PtRh2Ru3 (space group P3m1)
functional: LDA
lattice constant a: 2.689 angstrom
c: 12.93 angstrom
density: 14.45 g/cm3
⟨dNN⟩: 2.607 angstrom
shortest Ru–neighbor distance in the first coordination shell: 2.561 angstrom
d_max from Ru to its first coordination shell: 2.726 angstrom

Cr7W6 (space group R-3m), +0.75% biaxial strain in the (0001) plane
functional: GGA-PBE
lattice constant a: 4.857 angstrom
c: 26.49 angstrom
density: 13.51 g/cm3
⟨dNN⟩: 2.533 angstrom
shortest Cr–neighbor distance in the first coordination shell: 2.411 angstrom
d_max from Cr to its first coordination shell: 2.878 angstrom

Cd2O6SnTi (space group R3)
functional: r²SCAN
lattice constant a: 5.387 angstrom
c: 14.96 angstrom
density: 6.458 g/cm3
⟨dNN⟩: 2.029 angstrom
shortest O–neighbor distance in the first coordination shell: 1.919 angstrom
d_max from O to its first coordination shell: 2.402 angstrom

ordered Cd3As1.5Sb0.5 (space group R-3m)
functional: GGA-PBEsol
lattice constant a: 9.245 angstrom
c: 10.65 angstrom
density: 6.455 g/cm3
⟨dNN⟩: 2.743 angstrom